Simulation summary

AgInSnSe4 in I-4 was studied in r2SCAN+rVV10, where its average phonon frequency of the Ag atoms equals 75 cm-1, its average phonon frequency of the In atoms equals 121 cm-1, its average phonon frequency of the Sn atoms equals 143 cm-1 and its average phonon frequency of the Se atoms equals 142 cm-1.
orthorhombic Lu2TiO5 in Pnma was studied in r²SCAN, where its average phonon frequency of the Lu atoms equals 130 cm-1, its average phonon frequency of the Ti atoms equals 376 cm-1 and its average phonon frequency of the O atoms equals 437 cm-1.
VSbSe3 in Pnma was studied in r2SCAN+rVV10, where its average phonon frequency of the V atoms equals 219 cm-1, its average phonon frequency of the Sb atoms equals 108 cm-1 and its average phonon frequency of the Se atoms equals 147 cm-1.
Within r2SCAN+rVV10, trigonal WMoSeS3 in P3m1 is found to have an average phonon frequency of the W atoms of 173 cm-1, an average phonon frequency of the Mo atoms of 244 cm-1, an average phonon frequency of the Se atoms of 198 cm-1 and an average phonon frequency of the S atoms of 328 cm-1.
orthorhombic zinc metasilicate pyroxene was studied in r²SCAN, where its average phonon frequency of the Zn atoms equals 178 cm-1, its average phonon frequency of the Si atoms equals 590 cm-1 and its average phonon frequency of the O atoms equals 511 cm-1.
Within r²SCAN, hexagonal SrZnOTe in P6_3mc is found to have an average phonon frequency of the Sr atoms of 121 cm-1, an average phonon frequency of the Zn atoms of 155 cm-1, an average phonon frequency of the O atoms of 354 cm-1 and an average phonon frequency of the Te atoms of 106 cm-1.
TiO in P-62m was studied in r2SCAN+U, where its average phonon frequency of the Ti atoms equals 293 cm-1 and its average phonon frequency of the O atoms equals 475 cm-1.
monoclinic FeRh2Se4 in C2/m was studied in r²SCAN, where its average phonon frequency of the Fe atoms equals 129 cm-1, its average phonon frequency of the Rh atoms equals 171 cm-1 and its average phonon frequency of the Se atoms equals 164 cm-1.
trigonal InAlTeO6 in P-31c was studied in r²SCAN, where its average phonon frequency of the In atoms equals 163 cm-1, its average phonon frequency of the Al atoms equals 427 cm-1, its average phonon frequency of the Te atoms equals 269 cm-1 and its average phonon frequency of the O atoms equals 500 cm-1.
Within r2SCAN+rVV10, cubic potassium auride oxide in Pm-3m is found to have an average phonon frequency of the K atoms of 105 cm-1, an average phonon frequency of the Au atoms of 35 cm-1 and an average phonon frequency of the O atoms of 264 cm-1.
BiScO3 in R3c was studied in r²SCAN, where its average phonon frequency of the Bi atoms equals 97 cm-1, its average phonon frequency of the Sc atoms equals 287 cm-1 and its average phonon frequency of the O atoms equals 375 cm-1.
monoclinic InGaCrF6 in C2 was studied in r2SCAN+U, where its average phonon frequency of the In atoms equals 56 cm-1, its average phonon frequency of the Ga atoms equals 247 cm-1, its average phonon frequency of the Cr atoms equals 226 cm-1 and its average phonon frequency of the F atoms equals 282 cm-1.
orthorhombic Mn5Co in Cmmm was studied in r²SCAN, where its average phonon frequency of the Mn atoms equals 175 cm-1 and its average phonon frequency of the Co atoms equals 185 cm-1.
monoclinic LiPr2(CN2)2F3 in C2/c was studied in r²SCAN, where its average phonon frequency of the Li atoms equals 279 cm-1, its average phonon frequency of the Pr atoms equals 143 cm-1, its average phonon frequency of the C atoms equals 868 cm-1, its average phonon frequency of the N atoms equals 572 cm-1 and its average phonon frequency of the F atoms equals 277 cm-1.
cubic Ca4Ta6O19 in I23 was studied in r²SCAN, where its average phonon frequency of the Ca atoms equals 172 cm-1, its average phonon frequency of the Ta atoms equals 165 cm-1 and its average phonon frequency of the O atoms equals 447 cm-1.
Within r²SCAN, tetragonal Sc4Ge2O in I4/mmm is found to have an average phonon frequency of the Sc atoms of 193 cm-1, an average phonon frequency of the Ge atoms of 148 cm-1 and an average phonon frequency of the O atoms of 403 cm-1.
Within r²SCAN, K3(B12H12)Br in R-3m is found to have an average phonon frequency of the K atoms of 80 cm-1, an average phonon frequency of the B atoms of 722 cm-1, an average phonon frequency of the H atoms of 1386 cm-1 and an average phonon frequency of the Br atoms of 71 cm-1.
Within r²SCAN, monoclinic K2LiBO3 in C2 is found to have an average phonon frequency of the K atoms of 134 cm-1, an average phonon frequency of the Li atoms of 462 cm-1, an average phonon frequency of the B atoms of 881 cm-1 and an average phonon frequency of the O atoms of 432 cm-1.
Within r²SCAN, GdAlO3 perovskite in Pnma is found to have an average phonon frequency of the Gd atoms of 135 cm-1, an average phonon frequency of the Al atoms of 430 cm-1 and an average phonon frequency of the O atoms of 461 cm-1.
monoclinic ZnAl2SiO6 in C2/c was studied in r²SCAN, where its average phonon frequency of the Zn atoms equals 180 cm-1, its average phonon frequency of the Al atoms equals 486 cm-1, its average phonon frequency of the Si atoms equals 606 cm-1 and its average phonon frequency of the O atoms equals 505 cm-1.
rhombohedral copper gallium telluride in R3m was studied in r2SCAN+rVV10, where its average phonon frequency of the Cu atoms equals 133 cm-1, its average phonon frequency of the Ga atoms equals 151 cm-1 and its average phonon frequency of the Te atoms equals 115 cm-1.
orthorhombic Ba3Al2P4 in Pnma was studied in r2SCAN+rVV10, where its average phonon frequency of the Ba atoms equals 82 cm-1, its average phonon frequency of the Al atoms equals 288 cm-1 and its average phonon frequency of the P atoms equals 235 cm-1.
orthorhombic ZnScCrO4 in Imma was studied in r2SCAN+U, where its average phonon frequency of the Zn atoms equals 179 cm-1, its average phonon frequency of the Sc atoms equals 299 cm-1, its average phonon frequency of the Cr atoms equals 310 cm-1 and its average phonon frequency of the O atoms equals 464 cm-1.
WMo in Fd-3m was studied in r²SCAN, where its average phonon frequency of the W atoms equals 156 cm-1 and its average phonon frequency of the Mo atoms equals 208 cm-1.